DFT results

Calculations on a (11-20)-oriented surface of HgBiAs (R3m) (10.0 Å film) with SG4 yield a CBM depth below vacuum of 3.62 eV.
Calculations on the (100) surface of K2CdSnS4 (C2) (10.6 Å film) with DFT-PBEsol yield a CBM depth below vacuum of 3.88 eV.
Calculations on a (110)-oriented surface of Sr2CaBN3 (P4/mmm) (10.4 Å film) with DFT-PBEsol yield a CBM depth below vacuum of 1.67 eV.
Calculations on a (11-20)-oriented surface of CaMg5As4 (P-3m1) (8.6 Å film) with r2SCAN+D4 yield a CBM depth below vacuum of 3.11 eV.
Calculations on a (010)-oriented surface of Ga2Ti2O7 (P2_1/c) (4.9 Å film) with hybrid DFT (HSE06) yield a CBM depth below vacuum of 3.54 eV.
Calculations on a (110)-oriented surface of InAlAsSb (Pmn2_1) (11.2 Å film) with DFT-PBEsol yield a CBM depth below vacuum of 3.94 eV.
With HISS+SOC, we obtain for a (001)-oriented surface of BeTlBr3 (C2/m) (21.7 Å film) a CBM depth below vacuum of 3.02 eV.
Calculations on a (100) thin film of YAl3O6 (about 10 Å thick (on the ordered crystal's own axes), with In for the outermost Al) with DFT (LDA) (remark: doubtful: the cells may differ in a second way, such as a distortion that only some of them made, so their differences needn't come from the stated change) yield a CBM depth below vacuum of 3.68 eV.
With hybrid DFT (HSE06), we obtain for a (11-20) film of SrHgO2 (about 12 Å thick) a CBM depth below vacuum of 1.73 eV.
With DFT (r2SCAN), we obtain for a (100)-oriented surface of perovskite LuGaO3 (5.5 Å film) a CBM depth below vacuum of 3.06 eV.
Calculations on a free-standing 2D crystal of Al2S2Se (C2/m) (2 layers) with HSE06+D3 yield a CBM depth below vacuum of 3.38 eV.
With hybrid DFT (HSE06), we obtain for the (110) surface of Sr2Sn3O8 (C2/m) (11.1 Å film) a CBM depth below vacuum of 2.86 eV.
Calculations on a (100)-oriented surface of ordered In0.4Al0.6P (C2) (17.8 Å film) with HSEsol yield a CBM depth below vacuum of 3.39 eV.
Calculations on a (11-20)-oriented surface of KLi2LuSb2 (P-3m1) (4.6 Å film) with hybrid DFT (HSE06) yield a CBM depth below vacuum of 2.47 eV.
Calculations on the (11-20) surface of Pb2SnSSe2 (P-3m1) (4.2 Å film) with DFT-PBEsol yield a CBM depth below vacuum of 3.32 eV.
With r2SCAN+D4, we obtain for a (100)-oriented surface of Fr4OCl2 (I4/mmm) (11.6 Å film) a CBM depth below vacuum of 1.09 eV.